Calculations on the reaction O-H* + HfCl4 → O-HfCl3* + HCl at a full inhibitor layer of butyl(dimethylamino)dimethylsilane (bound by SiMe2(nBu)(NMe2) + H* → SiC6H15* + C2H7N; 2.1 per nm²) on amorphous SiO₂ with 4.1 OH/nm² (1.45 nm² surface unit cell) with r2SCAN+rVV10 (remark: an unconfirmed saddle; one patch of a glass that a learned potential made; the slab has a lower form) yield a d(H–Cl) of the reacting pair at the TS of 1.38 Å, a d(Hf–O) of the reacting pair at the TS of 2.04 Å, a d(O–H) of the reacting pair at the TS of 1.52 Å and a d(Hf–Cl) of the reacting pair at the TS of 2.71 Å.
With r2SCAN+rVV10, we obtain for the reaction O-H* + HfCl4 → O-HfCl3* + HCl at a full inhibitor layer of (dimethylamino)trimethylsilane (bound by SiMe3(NMe2) + H* → SiC3H9* + C2H7N; 3.0 per nm²), less one molecule per cell, on hydroxylated m-ZrO₂(1̄11) with 4.5 × 10¹⁴ bridging OH/cm² (1.33 nm² surface unit cell) a d(H–Cl) of the reacting pair at the TS of 1.40 Å, a d(Hf–O) of the reacting pair at the TS of 2.12 Å, a d(O–H) of the reacting pair at the TS of 1.47 Å and a d(Hf–Cl) of the reacting pair at the TS of 3.22 Å.
With r2SCAN+rVV10, we obtain for the reaction O-H* + MoO2Cl2 → O-MoO2Cl* + HCl at a full inhibitor layer of CF3COOH (bound by CF3COOH + OH* → C2O2F3* + H2O; 3.6 per nm²), less one molecule per cell, on amorphous Al2O3 with 7.2 OH per nm² (1.11 nm² cell) (remark: one patch of a glass that a learned potential made; the slab has a lower form) a d(H–Cl) of the reacting pair at the TS of 1.56 Å, a d(Mo–O) of the reacting pair at the TS of 2.07 Å, a d(O–H) of the reacting pair at the TS of 1.19 Å and a d(Mo–Cl) of the reacting pair at the TS of 3.18 Å.
Calculations on the reaction O-H* + HfCl4 → O-HfCl3* + HCl at a full inhibitor layer of butylphosphonic acid (bound by BuPO3H2 + OH* → PC4H10O3* + H2O; 4.7 per nm²), less one molecule per cell, on amorphous Ta₂O₅ with 4.7 OH/nm² (1.27 nm² surface unit cell) with r2SCAN+rVV10 (remark: an unconfirmed saddle; one patch of a glass that a learned potential made; the reference layer relaxed to a lower form; the slab has a lower form) yield a d(H–Cl) of the reacting pair at the TS of 1.36 Å, a d(Hf–O) of the reacting pair at the TS of 2.11 Å, a d(O–H) of the reacting pair at the TS of 1.56 Å and a d(Hf–Cl) of the reacting pair at the TS of 2.76 Å.
With r2SCAN+rVV10, we obtain for the reaction O-H* + MoO2Cl2 → O-MoO2Cl* + HCl at a full inhibitor layer of (dimethylamino)trimethylsilane (bound by SiMe3(NMe2) + H* → SiC3H9* + C2H7N; 3.4 per nm²), less one molecule per cell, on amorphous TiO2 with 4.1 OH per nm² (1.46 nm² cell) (remark: one patch of a glass that a learned potential made) a d(H–Cl) of the reacting pair at the TS of 1.55 Å, a d(Mo–O) of the reacting pair at the TS of 2.46 Å, a d(O–H) of the reacting pair at the TS of 1.21 Å and a d(Mo–Cl) of the reacting pair at the TS of 2.93 Å.